Simulation summary

Crystal; Symmetry; Case; Theory; Remark; Result
Sr2FeTaO6(010) surface; P2_1/c, monoclinic; 11.2 Å film; TASK; not the ground state; largest spin moment on one atom 4.218 μB
L12 FePd3; Pm-3m; (311) surface, 3.5 Å film; HSE03; doubtful: the cells may be in different spin or electronic states, so their differences needn't come from the stated change; work function 4.34 eV
MgSc3N; P1, triclinic; -; r2SCAN; -; density of states within about 0.4 eV of the Fermi level 0.873 states/eV per atom
ZrTaCoNi3; R3m, rhombohedral; -; r2SCAN; -; energy of formation -0.23 eV/atom